MgHgZn2S4 (I-42m), Fe on Mg's site
functional: r2SCAN with HSE06 band edges
(+/0) charge transition level above the VBM: 1.23 eV
(+/0) charge transition level below the CBM: 1.45 eV

CrGeSbO6 (P42nm), (110) surface, ending in 3 O over Cr2Ge2Sb2O6, from the bulk band edges
functional: HSE
electron affinity (EA): 5.0 eV